{"formula": "the gas-phase dissociation AlH2(OSiMe3)⁺ → AlH(OSiMe3) + H⁺", "xc": "ωB97M-V//ωB97X-D3(BJ)", "remark": "not checked against measurements", "dissociation energy at 0 K [eV]": 7.96}
{"formula": "Cl2 on a (2×2)-O overlayer at fcc hollows on Ir(111), θ_O = 1/4 ML", "case": "intact molecule, surface coverage 0.98 nm^-2", "xc": "RPBE", "remark": "not checked against measurements; at best metastable, as a reacted form is lower in r2SCAN+rVV10", "adsorption energy (negative if bound) [eV]": -0.36}